Formula	Case	Theory	Remark	Spin–orbit coupling (SOC) correction to the optical mass for rigid-band filling of the pure host to the same electron density [%]
Ti-substituted GaN (P63mc, Ga-site dopant fraction 2.78%, dopant concentration 1.2×10²¹ cm⁻³)	periodic array of neutral dopants, at the undoped r2SCAN lattice, site symmetry m	DFT-r2SCAN	the same calculation in HSE06 missed its lab check; another form is close in energy, and other methods may prefer it; dopant states pin the Fermi level, so the carrier count is an estimate	0.0